Simulation summary

strontium silver tin sulfide SrAg₂SnS₄ [No. 23] by r2SCAN => root-mean-square displacement of Ag along one axis at 0 K 0.053 Å, root-mean-square displacement of Sr along one axis at 0 K 0.053 Å, root-mean-square displacement of Sn along one axis at 0 K 0.040 Å, root-mean-square displacement of S along one axis at 0 K 0.057 Å
ordered Ta₀.₅Nb₀.₅VO₃ [No. 146] by r2SCAN+U => O c-axis RMS displacement at 298 K 0.076 Å, √⟨u_⊥c²⟩ of O at 298 K 0.075 Å
praseodymium iridium germanide Pr₂Ir₃Ge₅ [No. 72], iridium-193 Mössbauer spectra by r2SCAN => mean IS (vs. metallic Ir) -0.09 mm/s
rubidium manganese gold sulfide RbMnAuS₂ [No. 67], gold-197 Mössbauer spectra by r2SCAN+rVV10 => Mössbauer quadrupole splitting of gold -5.25 mm/s, electric field gradient Vzz at Au -46.1 ×10²¹ V/m², Au quadrupolar asymmetry parameter ηQ 0.67
potassium protactinium plutonium oxide K₂PaPuO₆ [No. 123] by r2SCAN => ΔHf -3.07 eV atom⁻¹
SrY₂Si₂S₈ [No. 9], p-type carriers by HSE06 + spin-orbit coupling (remark: The holes are so heavy that they may hop rather than move in bands, which the calculation assumes) => maximum PF/τ at 300 K 6.0 ×10¹⁰ W/(m K² s), maximum PF/τ at 600 K 6.6 ×10¹⁰ W/(m K² s), maximum PF/τ at 900 K 8.0 ×10¹⁰ W/(m K² s)
barium bismuth oxide Ba₅Bi₂O₂ [No. 123] by r2SCAN + spin-orbit coupling (remark: The undoped crystal's own electrons and holes change the coefficient by 10 μV/K or more up to 10¹⁸ per cm³ at 300 K, up to 10¹⁹ at 600 K and up to 10¹⁹ at 900 K, and the second set's often at heavier doping and lower temperature too. Those values hang on the gap, and on giving electrons and holes the same relaxation time. r2SCAN usually makes a gap too narrow. HSE06 gives these bands a gap of 0.16 eV) => intrinsic thermopower at 300 K 7 μV K⁻¹
Hf₃VFe₈ intermetallic [No. 160] by r2SCAN + spin-orbit coupling => magnetocrystalline anisotropy constant 1.20 MJ/m³, magnetocrystalline anisotropy (MCA) 0.14 meV per magnetic atom, magnetocrystalline anisotropy field μ₀H_A 3.2 T, magnetic hardness parameter κ 1.29, upper bound on (BH)_max 179 kJ/m³